{"compound": "MnCu2SbS4", "space_group": "I-42m", "method": "PBEsol+DMFT", "highest long-lived on-site d-electron moment in the paramagnetic (PM) phase [Bohr magnetons]": 4.309, "largest instantaneous d-shell moment m_inst [Bohr magnetons]": 4.373}
{"compound": "Cu4Ni5Co", "space_group": "P4/mmm", "method": "PBEsol+DMFT", "highest long-lived on-site d-electron moment in the paramagnetic (PM) phase [Bohr magnetons]": 1.041, "largest instantaneous d-shell moment m_inst [Bohr magnetons]": 1.659}
{"compound": "LaVNiP2", "space_group": "I-4m2", "system": "neutral Ni-on-V antisite, 25-atom cell", "method": "PBEsol+DMFT", "highest long-lived on-site d-electron moment in the paramagnetic (PM) phase [Bohr magnetons]": 0.517, "largest instantaneous d-shell moment m_inst [Bohr magnetons]": 1.917}
{"compound": "(010)-oriented Al3NiCoIr surface", "space_group": "Amm2", "system": "4.1 Å thick film", "method": "PBEsol+DMFT", "highest long-lived on-site d-electron moment in the paramagnetic (PM) phase [Bohr magnetons]": 0.760, "largest instantaneous d-shell moment m_inst [Bohr magnetons]": 1.526, "quasiparticle mass enhancement 1/Z": 1.783}
{"compound": "CuAg2Co", "space_group": "P3m1", "system": "Cd replacing Cu (Cd_{Cu}) (next to 3 Ag, 3 Co and 6 Cu), 8.33% Cd-doped", "method": "PBEsol+DMFT", "remark": "doubtful: the cells may differ in a second way, such as a distortion that only some of them made, so their differences needn't come from the stated change", "highest long-lived on-site d-electron moment in the paramagnetic (PM) phase [Bohr magnetons]": 1.563}
{"compound": "PbSnCo", "space_group": "P4/mbm", "method": "PBEsol+DMFT", "highest long-lived on-site d-electron moment in the paramagnetic (PM) phase [Bohr magnetons]": 0.303, "largest instantaneous d-shell moment m_inst [Bohr magnetons]": 1.431, "quasiparticle mass enhancement 1/Z": 1.501}
{"compound": "MoOCl4", "space_group": "I4", "system": "F substituting for O, 1 in 4", "method": "PBEsol+DMFT", "highest long-lived on-site d-electron moment in the paramagnetic (PM) phase [Bohr magnetons]": 0.514, "largest instantaneous d-shell moment m_inst [Bohr magnetons]": 1.705}
{"compound": "A15 SnV3", "system": "Pt replacing Sn (Pt_{Sn}), 1 of 8 replaced", "method": "PBEsol+DMFT", "highest long-lived on-site d-electron moment in the paramagnetic (PM) phase [Bohr magnetons]": 0.378, "largest instantaneous d-shell moment m_inst [Bohr magnetons]": 1.963}